Simulation summary

Formula, Space group, Case, Method, Remark, Result
ligand-exchange pathway from GeCl3CH3 + Al(CH3)3 to GeCl2(CH3)2 + Al(CH3)2Cl in the gas phase, -, -, ωB97M-V//ωB97X-D3(BJ), -, Eckart tunneling factor at the highest transition state (100 °C) 1; Eckart tunneling factor at the highest transition state (200 °C) 1; Eckart tunneling factor at the highest transition state (300 °C) 1; Eckart tunneling factor at the highest transition state (400 °C) 1
a-GaZnO (Ga:Zn = 1:1), -, "H atom (neighbours Zn at 1.59 Å (which has 3 O), Ga at 1.87 Å (3 O); nearest O at 2.40 and 2.78 Å; H at 2.19 Å) at an O vacancy holding two H (charge 0; as two H on metals; the missing O was bonded to 2 Ga and 1 Zn; nearest metals Ga at 1.8 Å, Ga at 1.9 Å, Zn at 2.4 Å, Zn at 2.6 Å and Ga at 3.4 Å)", LAK on r2SCAN geometries, "such values missed their lab check, which had only other elements; a learned potential made the glass; includes a lasting rearrangement of the glass", quadrupole coupling C_Q of ²H 0.073 MHz; field-gradient asymmetry η 0.23
single Mg adatom at a close-packed step of Al(100), -, -, transition-state theory on r2SCAN+rVV10, this method missed its lab check on barriers, rate per path of hopping along the step's foot (25 °C) 8.8e+08 s⁻¹; rate per path of hopping along the step's foot (100 °C) 4.9e+09 s⁻¹; rate per path of hopping along the step's foot (250 °C) 3.5e+10 s⁻¹; rate per path of hopping along the step's foot (400 °C) 1e+11 s⁻¹
BCl3 on clean Au(111), -, "coverage 0.86 per nm², intact", r2SCAN+rVV10, this method missed its lab check; the real surface's reconstruction is left out, adsorption energy (negative if bound) -0.52 eV
Langmuir–Hinshelwood step cyclo[CH(O)CHCHCHCH](a) + O(a) → cyclo[CCHCH(O)CHCH](a) + OH(a) over Ir(100), -, -, r2SCAN+rVV10//rev-vdW-DF2, not checked against measurements, reaction energy (each species adsorbed separately) 0.23 eV
bare AlN(10-10), -, "ordered monolayer of the carboxylic acid C8H8O2 (R-COOH → RCOO* + H*, R = benzyl, H* on a surface anion), 3.24 molecules per nm², 1 per cell", r2SCAN+rVV10 on rev-vdW-DF2 geometries, not checked against measurements, "reaction energy per molecule (from the uncoated surface and the gas, negative if favourable) -5.32 eV"
"MeOH adsorbed on Si(100)-(2×1), with one Br on each dimer atom", -, "coverage 0.85 per nm², intact", r2SCAN+rVV10, -, deformation energy of the surface 0.00 eV; deformation energy of the adsorbate 0.00 eV; interaction energy of the deformed adsorbate and surface -0.27 eV; nonlocal dispersion term of the adsorption energy -0.12 eV; zero-point energy change on adsorption 0.03 eV; highest harmonic wavenumber of the adsorbate 3770 cm-1
SiC, F-43m, "hydrogen interstitial at the Si-core 30-degree Shockley partial, Burgers vector 1/6⟨112⟩, line along ⟨110⟩, glide plane (111), core structure: glide set, with its core atoms paired along the line, one defect per 12.3 Å of line", r2SCAN meta-GGA, not checked against measurements, "transition level above the bulk valence band (+1/-1, in the bulk) 1.30 eV"
amorphous-phase WO3, -, "reaction W-O + NH3 → W-NH2 + H-O of one molecule with one W-O bond, at one 1.83 Å bond picked for a low product, with the attacked W bonded to 6 O, and the leaving O to 2 W at an angle of 112° to the bond, before the molecule comes", r2SCAN+rVV10, "a learned potential made the glass; its cells are open ones, with large voids", Bader charge of the attacked W 2.98 e; Bader charge of the leaving O -1.06 e
rock-salt MgO, -, "magnesium vacancy next to gallium substituting for magnesium (VMg–GaMg), charge 0, spin 1/2, about Cs symmetry, nucleus: O with 5 Mg at 2.13 to 2.23 Å, with the most spin", DD-PBE0 on HSE06 geometries, "HSE06, which gave the structure, may spread the hole too far", isotropic ¹⁷O hyperfine coupling a -53.3 MHz; axial ¹⁷O hyperfine coupling b (A∥ = a + 2b) -124 MHz; quadrupole coupling eQVzz/h of ¹⁷O -15.8 MHz; net spin on the atom (in its Voronoi cell) 0.846 electrons
beta-Si3N4, P63/m, "C on N's site next to Si on N's site, charge -1, spin 1/2, on the N site with 3 Si at a mean 1.73 Å and the N site with 3 Si at a mean 1.73 Å, about C1 symmetry, nucleus: Si with 4 N at 1.69 to 1.74 Å, 3.05 Å from the atom with the most spin", DD-PBE0 on HSE06 geometries, this charge is never the stable one, net spin on the atom (in its Voronoi cell) 0.011 electrons
"TiN(111), with a full layer of F in the places of the next N", -, "band of the symmetric Ti-F stretch of F bonded to three Ti (the higher in wavenumber of 2 such; one mode per cell), 0.9 nm² cell", rev-vdW-DF2, not checked against measurements; an idealized termination, "infrared intensity (per cell, field normal to the surface) 110 km/mol"